Computed values

When an In atom (bonded to 6 O; to 5 O without the defect; 3.78 Å from the defect) at interstitial H (charge -1; as H on metal; nearest metals Ga at 1.7 Å, Zn at 1.8 Å, Zn at 2.1 Å, Zn at 3.3 Å and Ga at 3.7 Å) in low-density amorphous InGaZnO₄ (5.53 g/cm³) is calculated with r2SCAN meta-GGA (remark: such values missed their lab check, which had only other elements; a learned potential made the glass; usually not the lowest form at this charge; includes a lasting rearrangement of the glass), the ¹¹⁵In NQCC (C_Q) is 338 MHz and the electric field gradient asymmetry parameter is 0.66.